{"formula": "Ba2HfO4 (barium hafnium oxide)", "sg": "I4/mmm", "case": "(001)-oriented surface", "xc": "the study of adsorption in HSE06+D4 (starting from r2SCAN's structures)", "E_ads(F) from HSE06+D4 [eV]": 0.81}